PBEsol run on amorphous InGaZnO₄ surface model (OH coverage = 6.9 nm⁻²), band of the symmetric Mo-O stretch of O bonded to Mo (one mode per cell) at the reacting site before the step O-H* + O-MoO2Cl* → (O)2MoO2* + HCl (earlier: MoO2Cl2 binds at O-H and loses Cl as HCl), 1.2 nm² cell (remark: not checked against measurements; one small patch, and a learned potential made the glass) finished: absolute IR intensity A per cell (E-field perpendicular to the surface) = 37 km/mol
r2SCAN+rVV10 run on α-cristobalite SiO₂(101) surface with 4.9 single silanol groups per nm², band of the Si-O stretch of OH bonded to Si (mixed with the bend of OH bonded to Si; motion of the slab's own bonds; the higher in wavenumber of 2 such; 4 modes per cell), 1.6 nm² cell (remark: not checked against measurements) finished: absolute IR intensity A per cell (E-field perpendicular to the surface) = 210 km/mol
rev-vdW-DF2 run on amorphous Si₃N₄ surface terminated with 4.3 NH₂ and 4.3 NH groups per nm², band of the N-H stretch of NH bonded to two Si (one mode per cell) at the reacting site before the step N-H* + Hf(NMe2)4 → N-Hf(NMe2)3* + HNMe2, 1.2 nm² cell (remark: not checked against measurements; one small patch, and a learned potential made the glass) finished: absolute IR intensity A per cell (E-field perpendicular to the surface) = 3.7 km/mol
rev-vdW-DF2 run on dimerized Si(100) slab (2×1 reconstruction, one terminal H per dimer atom), band of the Hf-O stretch of O bonded to C and Hf (mixed with the O-C stretch of CH3 bonded to O; 2 modes per cell) at the reacting site after the step Si-H* + Hf(OMe)4 → Si-Hf(OMe)3* + MeOH, 1.2 nm² cell (remark: not checked against measurements; the product may have lower forms) finished: absolute IR intensity A per cell (E-field perpendicular to the surface) = 2.4 km/mol
rev-vdW-DF2 run on clean Ir(111), band of the skeletal bend at B bonded to two F and Ir (mixed with the Ir-B stretch of B bonded to two F and Ir; symmetric B-F stretch of F bonded to B; the higher in wavenumber of 2 such; one mode per cell) at the reacting site before the step F* + BF2* → BF3 (earlier: BF3 dissociates at its bond to F), 1.0 nm² cell (remark: not checked against measurements) finished: absolute IR intensity A per cell (E-field perpendicular to the surface) = 28 km/mol
rev-vdW-DF2 run on hexagonal La₂O₃(0001) hydroxylated to 10.0 OH groups per nm², band of the Mo-O stretch of O bonded to Mo (one mode per cell) at the reacting site after the step O-H* + MoO2Cl2 → O-MoO2Cl* + HCl, 1.2 nm² cell (remark: not checked against measurements; one of several forms of this termination; the product may have lower forms) finished: absolute IR intensity A per cell (E-field perpendicular to the surface) = 35 km/mol
PBEsol run on hydroxylated monoclinic HfO₂(1̄11) with terminal and bridging OH densities of 2.3 and 2.3 nm⁻² respectively, band of the symmetric Mo-O stretch of O bonded to Hf and Mo (one mode per cell) at the reacting site after the step O-H* + O-MoO2Cl* → (O)2MoO2* + HCl (earlier: MoO2Cl2 binds at O-H and loses Cl as HCl), 1.3 nm² cell (remark: not checked against measurements; other bonds also changed, which the equation doesn't show; the product may have lower forms) finished: absolute IR intensity A per cell (E-field perpendicular to the surface) = 110 km/mol
rev-vdW-DF2 run on clean Ru(0001), band of the antisymmetric deformation of CH3 bonded to Si (the lower in wavenumber of 2 such; one mode per cell) at the reacting site after the step SiMe3* → SiMe2* + Me* (earlier: SiMe3(NMe2) dissociates at its bond to NMe2), 1.0 nm² cell (remark: not checked against measurements; the product may have lower forms) finished: absolute IR intensity A per cell (E-field perpendicular to the surface) = 0.1 km/mol
r2SCAN+rVV10 run on AlN(101̄0) with NH₂ and H coadsorbed one per site on all first-layer Al and N atoms respectively, band of the antisymmetric N-H stretch of weakly hydrogen-bonded NH2 bonded to Al (2 modes per cell) at the reacting site before the step N-H* + SiMe3(NMe2) → N-SiMe3* + HNMe2, 0.9 nm² cell (remark: not checked against measurements) finished: absolute IR intensity A per cell (E-field perpendicular to the surface) = 0.6 km/mol
PBEsol run on clean Al(111), band of the rock of CH3 bonded to N (the 3rd highest in wavenumber of 3 such; one mode per cell) at the reacting site after the step SiMe3* → SiMe2* + Me* (earlier: SiMe3(NMe2) dissociates at its bond to NMe2), 1.1 nm² cell (remark: not checked against measurements; the product may have lower forms) finished: absolute IR intensity A per cell (E-field perpendicular to the surface) = 0.0 km/mol
r2SCAN+rVV10 run on (11̄02)-oriented α-Al₂O₃ with a hydroxylated surface (4.1 terminal and 4.1 bridging OH sites/nm²), band of the rock of CH3 bonded to Si (the highest in wavenumber of 3 such; 3 modes per cell) at the reacting site after the step O-H* + SiMe3(NMe2) → O-SiMe3* + HNMe2, 1.2 nm² cell (remark: not checked against measurements; the product may have lower forms) finished: absolute IR intensity A per cell (E-field perpendicular to the surface) = 21 km/mol
PBEsol run on clean Mo(110), band of the W-C stretch of C bonded to three Mo, O and W (one mode per cell) at the reacting site after the step W(CO)6 → W(CO)5* + CO*, 1.1 nm² cell (remark: not checked against measurements; the product may have lower forms) finished: absolute IR intensity A per cell (E-field perpendicular to the surface) = 0.1 km/mol
rev-vdW-DF2 run on OH/H-terminated Ge(100)-(2×1) (one of each per dimer, all OH on the same side of the dimer row), band of the Ge-O stretch of OH bonded to Ge (4 modes per cell) at the reacting site before the step O-H* + SiMe3(NMe2) → O-SiMe3* + HNMe2, 1.3 nm² cell (remark: not checked against measurements) finished: absolute IR intensity A per cell (E-field perpendicular to the surface) = 90 km/mol
r2SCAN+rVV10 run on bare Co(0001), band of the Mo-Cl stretch of Cl bonded to two Co and Mo (one mode per cell) at the reacting site after the step MoCl5 → MoCl4* + Cl*, 0.8 nm² cell (remark: not checked against measurements; the product may have lower forms) finished: absolute IR intensity A per cell (E-field perpendicular to the surface) = 0.1 km/mol
PBEsol run on clean Si₀.₅Ge₀.₅(001)-(2×1) surface, band of the bend of SiH bonded to two Ge and Si (mixed with the twist of SiH2 bonded to C and Si; 3 modes per cell) at the reacting site after the step SiH3CH3(g) → SiH2CH3* + H* (at the two atoms of one dimer (bare Si and bare Si)), 2.5 nm² cell (remark: not checked against measurements; the product may have lower forms; rough, from few k-points) finished: in-plane infrared intensity Ix + Iy per cell = 730 km/mol